First-principles data

Hf3SiO8 (#5) was studied in r2SCAN, where its calculated electronic band gap equals 5.2 eV.
Within r2SCAN, Ca2Ga2SiO6(OH)2 (#121) is found to have a bulk modulus B of 96 GPa.
spinel tin nitride (#227) (gap: HSE06) was studied in Meep, on r2SCAN+rVV10 with the gap of HSE06, where its two-pitch best-focus delta of the mask equals 14.3 nm and its image contrast of the mask's dense lines equals 99.7 %.
orthorhombic Ag3Sn was studied in r2SCAN with the coupling to phonons, where its Sommerfeld constant γ from r2SCAN equals 3.25 mJ/(mol K²).
Within r2SCAN with independent particles and HSE06's gap, at 589 nm, KScGe2O6 (C2/c) is found to have a birefringence at 589 nm (if below the direct band gap) of 0.052 and a n at 589 nm (for ħω < direct E_g) of 1.78.
Within r2SCAN, Mn3P (#82) is found to have a net magnetization of 0.0 μ_B/atom.
Within r2SCAN+U, K3V3O8 (P-3m1) is found to have a ΔH_f of -2.5 eV per atom.
Within r2SCAN, Sc2GeSe (Cmcm) is found to have an atomic volume of 20 Å3/atom.
Within r2SCAN, TiTc2Bi (#225) is found to have a D_calc of 11.40 g cm⁻³, an E_hull (compound itself excluded from the hull) of 316 meV per atom and a density of states at the Fermi energy of 0.59 per eV per atom.
Within HSE06, Cd2Si2AsP3 (#5) is found to have a hole Fermi surface complexity factor (HSE06) of 1.1, a smallest eigenvalue of the HSE06 hole effective mass tensor of 0.22 m0, a largest principal hole effective mass (HSE06) of 0.77 m0, a HSE06 minimum direct VB1–VB2 splitting near the VBM of 0.21 eV, an assured valence-band Fermi surface complexity factor N_v*K* from HSE06 of 1.0 and an assured hole density-of-states effective mass (HSE06) of 0.40 m0.
KY(SeO3)2 (Pnma) was studied in r2SCAN, where its ΔH_f equals -1.9 eV per atom.
Ti2Mo2C3 (#166) was studied in r2SCAN, where its shear modulus equals 141 GPa and its tensile modulus equals 361 GPa.
Ag4SbSe5 (#87) was studied in r2SCAN, where its bulk modulus B equals 69 GPa.
Cs3VF8 (#186) was studied in r2SCAN+U, where its D_calc equals 4.32 g cm⁻³ and its E_hull (compound itself excluded from the hull) equals 8 meV per atom.
Within HSE06, Ag2MoCl6 (#148) (remark: without spin-orbit coupling) is found to have a smallest HSE06 direct gap between the first and second conduction bands near the band edge (up to 5 eV) of 2.97 eV.
Within r2SCAN, the (107) surface of La3Rh4P4 (Immm) is found to have a WF of 3.5 eV.
La3AlO6 (#36) was studied in r2SCAN with the gap of HSE06, with independent particles, where its optical constant k of the film at 365 nm equals 0.00 and its refractive index n of the film at 365 nm equals 2.00.
Within r2SCAN+rVV10, the (111) face of LiZr2S4 (#227) is found to have a surface formation energy of 0.8 J m-2.
Within r2SCAN, Li4ScPd3 (Immm) is found to have a D_calc of 5.37 g cm⁻³, an E_hull (compound itself excluded from the hull) of 16 meV per atom, an atomization energy per atom of 3.32 eV per atom and a density of states at the Fermi energy of 0.31 per eV per atom.
Within Boltzmann equation in r2SCAN, with Cr's mass set to 27, MgAlCrO4 spinel (#74) (temperature: 300, mass of: Cr, mass: 27.0) (remark: without scattering by spins) is found to have a b-axis lattice thermal conductivity at 300 K (BTE, r2SCAN) with the atomic mass of one element changed of 44.33 W/(m K) and a c-axis lattice thermal conductivity at 300 K from the Boltzmann transport equation in r2SCAN with the atomic mass of one element altered of 45.92 W/(m K).
CuNbO3 (#12) (element: O, site: O2) was studied in the Bethe-Salpeter equation for an X-ray absorption spectrum (on r2SCAN's bands) (remark: at one of O's 4 sites), where its O K-edge XANES first-peak cross section (BSE) equals 3.18 Mb.
The (20-21) face of NiAs-type PtSn was studied in r2SCAN, where its surface formation energy equals 1.2 J m-2.
TlBa2RuO6 (#12) was studied in r2SCAN with the gap of HSE06, with independent particles, where its optical constant k of the film at 193 nm equals 1.06 and its refractive index n of the film at 193 nm equals 1.71.
Within r2SCAN+rVV10, ScIn3S6 (#146) is found to have a ΔH_f of -1.1 eV per atom.